## SrCa2Sb2 (P-3m1)
r2SCAN results
wavenumber of the lowest-lying optical phonon at the Brillouin zone centre (negative if imaginary): 74.99 cm-1
directionally averaged lattice thermal conductivity κL at 300 K: 2.766 W m⁻¹ K⁻¹
basal-plane (⊥ c) lattice thermal conductivity at T = 300 K: 2.646 W m⁻¹ K⁻¹
c-axis phonon thermal conductivity κph at T = 300 K: 3.007 W m⁻¹ K⁻¹
isotopically pure lattice thermal conductivity κ_pure at 300 K, averaged over x, y and z: 2.783 W m⁻¹ K⁻¹

## ZrIrCuIn (F-43m)
r2SCAN results
wavenumber of the lowest-lying optical phonon at the Brillouin zone centre (negative if imaginary): 86.03 cm-1